tsumgallite (HGaO₂), (010) slab, d_slab = 6.0 Å
functional: revTPSS
EA: 4.22 eV

tetragonal plumbous fluoride (space group P4₁2₁2), (001) slab, d_slab = 12.1 Å
functional: optB86b-vdW
EA: 2.36 eV

orthorhombic IrSbTe (space group Pca2₁), (100) slab, d_slab = 16.0 Å
functional: DFT-PBE
EA: 4.54 eV

RbBiO2 (space group C2/c), (001) surface, 10.1 Å film
functional: hybrid DFT (HSE06)
EA: 1.81 eV

orthorhombic MgCdHg₃S₅ (space group Imm2), (100) slab, d_slab = 8.3 Å
functional: DFT (r2SCAN)
EA: 4.57 eV

CuPt-ordered In₀.₅Ga₀.₅Sb, (112̄0) slab, d_slab = 4.5 Å
functional: DFT (LDA)
EA: 3.89 eV

aluminium arsenide, film, in (110) orientation,, ~8 Å thick, outermost As replaced by P
functional: DFT-PBEsol
EA: 4.42 eV

rhombohedral KScO₂ (space group R3̄m), (112̄0) slab, d_slab = 8.0 Å
functional: DFT-PBEsol
EA: 1.14 eV